Computed values

strontium zirconium oxide (space group P4/mbm, tetragonal)
functional: MACE-MPA-0 (machine-learned potential)
energy relative to the Pnma phase: 19.96 meV per atom

platinum monosilicide (space group F-43m, cubic)
functional: PW91
remark: doubtful: it includes the strain energy of another functional's geometry
energy relative to the Pnma phase: 258.8 meV per atom